Simulation summary

Ir2BeB2 (space group I4/mmm)
functional: r2SCAN
electron-phonon-coupling-weighted log-average phonon energy: 22.7 meV
r2SCAN product λ⟨ω²⟩ of EPC constant and mean square phonon frequency: 296 meV²

ScRh3H2 (space group R3m)
functional: PBEsol
electron-phonon-coupling-weighted log-average phonon energy: 20.2 meV
λ⟨ω²⟩: 542 meV²

Zr4Ni4Pb3Bi (space group P-43m)
functional: PBEsol
electron-phonon-coupling-weighted log-average phonon energy: 18.6 meV
λ⟨ω²⟩: 58 meV²

AcPbBi2 (space group P4/mmm)
functional: PBEsol
electron-phonon-coupling-weighted log-average phonon energy: 5.4 meV
λL (clean limit): 43 nm
ξ_clean: 204 nm
superconducting gap variation over the Fermi surface: 35 %
λ⟨ω²⟩: 41 meV²

Th2CP (space group R-3m)
functional: PBEsol
electron-phonon-coupling-weighted log-average phonon energy: 21.9 meV
λL (clean limit): 61 nm
ξ_clean: 349 nm
superconducting gap variation over the Fermi surface: 36 %
λ⟨ω²⟩: 389 meV²

Zr2NbIn (space group P4/mmm)
functional: PBEsol
electron-phonon-coupling-weighted log-average phonon energy: 12.2 meV
λL (clean limit): 60 nm
ξ_clean: 72 nm
superconducting gap variation over the Fermi surface: 41 %
λ⟨ω²⟩: 160 meV²

Sc2RuZn3 (space group R-3m)
functional: PBEsol
electron-phonon-coupling-weighted log-average phonon energy: 15.2 meV
λL (clean limit): 53 nm
ξ_clean: 1370 nm
λ⟨ω²⟩: 125 meV²
thermodynamic critical field Hc at 0 K: 3 mT

antiperovskite Ni3InN
functional: PBEsol
electron-phonon-coupling-weighted log-average phonon energy: 17.0 meV
λ⟨ω²⟩: 163 meV²

Nb3ReRu2 (space group P-3m1)
functional: PBEsol
electron-phonon-coupling-weighted log-average phonon energy: 8.4 meV
λL (clean limit): 87 nm
ξ_clean: 3 nm
superconducting gap variation over the Fermi surface: 31 %
λ⟨ω²⟩: 430 meV²

antiperovskite Sc3InB (space group Pm-3m)
functional: PBEsol
electron-phonon-coupling-weighted log-average phonon energy: 20.9 meV
λL (clean limit): 98 nm
ξ_clean: 33 nm
superconducting gap variation over the Fermi surface: 49 %
λ⟨ω²⟩: 637 meV²

ThBeSi (space group P63/mmc)
functional: PBEsol
electron-phonon-coupling-weighted log-average phonon energy: 23.4 meV
λ⟨ω²⟩: 114 meV²

LiAuSb (space group F-43m)
functional: PBEsol
electron-phonon-coupling-weighted log-average phonon energy: 10.1 meV
λL (clean limit): 37 nm
ξ_clean: 3471 nm
λ⟨ω²⟩: 117 meV²

Nb3H (space group I-4m2)
functional: PBEsol
electron-phonon-coupling-weighted log-average phonon energy: 16.4 meV
λL (clean limit): 41 nm
ξ_clean: 121 nm
superconducting gap variation over the Fermi surface: 35 %
λ⟨ω²⟩: 671 meV²

Nb4C3S (space group P3m1)
functional: PBEsol
electron-phonon-coupling-weighted log-average phonon energy: 26.7 meV
λL (clean limit): 56 nm
ξ_clean: 71 nm
superconducting gap variation over the Fermi surface: 38 %
λ⟨ω²⟩: 841 meV²

Hg3In (space group Pm-3m)
functional: PBEsol
electron-phonon-coupling-weighted log-average phonon energy: 3.7 meV
λL (clean limit): 35 nm
ξ_clean: 394 nm
superconducting gap variation over the Fermi surface: 21 %
λ⟨ω²⟩: 27 meV²

1T-ZrTe2 (space group P-3m1)
functional: PBEsol
electron-phonon-coupling-weighted log-average phonon energy: 12.1 meV
λL (clean limit): 73 nm
ξ_clean: 2947 nm
λ⟨ω²⟩: 78 meV²

BaPtSi3 (space group I4mm)
functional: PBEsol
electron-phonon-coupling-weighted log-average phonon energy: 21.8 meV
λL (clean limit): 52 nm
ξ_clean: 613 nm
superconducting gap variation over the Fermi surface: 48 %
λ⟨ω²⟩: 332 meV²

Ag5GaO2 (space group P-3m1)
functional: PBEsol
electron-phonon-coupling-weighted log-average phonon energy: 13.4 meV
λ⟨ω²⟩: 68 meV²

NaIn4Pb3 (space group P-6m2)
functional: PBEsol
electron-phonon-coupling-weighted log-average phonon energy: 5.0 meV
λL (clean limit): 46 nm
ξ_clean: 97 nm
superconducting gap variation over the Fermi surface: 19 %
λ⟨ω²⟩: 53 meV²

AcIrIn5 (space group P4/mmm)
functional: PBEsol
electron-phonon-coupling-weighted log-average phonon energy: 9.4 meV
λ⟨ω²⟩: 39 meV²

Co2AlSi3 (space group P-4m2)
functional: PBEsol
electron-phonon-coupling-weighted log-average phonon energy: 21.4 meV
λL (clean limit): 43 nm
ξ_clean: 194 nm
superconducting gap variation over the Fermi surface: 57 %
λ⟨ω²⟩: 421 meV²